First-principles data

ZrReSi (#62); DFT-r2SCAN; cell volume per atom: 16 Å³ per atom
HfV2Co (#8); DFT-r2SCAN; cell volume per atom: 15 Å³ per atom